Compound; Symmetry; Functional; Bader volume averaged over Ba sites [Å3]; Bader volume averaged over Ga sites [Å3]; Bader volume averaged over Sb sites [Å3]
Ba7Ga4Sb9; Pmmn; r2SCAN+rVV10; 30.2; 19.8; 45.6